DFT results

PbMg2S3 (No. 164), (11-20)-oriented surface, 9.5 Å thick film / r²SCAN / surface energy: 0.72 J/m²
SrZn3 (Pmmn), Mg substituting for Zn (site 1 of 2), 4.17% Mg / HSE06 / density of states within about 0.4 eV of the Fermi level: 0.410 states/eV per atom
ordered In0.2Ga0.8As0.2Sb0.8 (No. 160), (11-20)-oriented surface, 8.6 Å thick film / r²SCAN / calculated smallest direct gap: 1.110 eV
AgScTe2 (No. 160), (11-20)-oriented surface, 6.3 Å thick film / HISS+SOC / calculated smallest direct gap: 1.971 eV